With rev-vdW-DF2, we obtain for adsorbed WCl on W(110) (remark: some starts fell apart, so it may be short-lived) a minimum W(ads)-W(surf) bond distance of 2.51 Å and a W–Cl bond length in the adsorbate of 2.29 Å.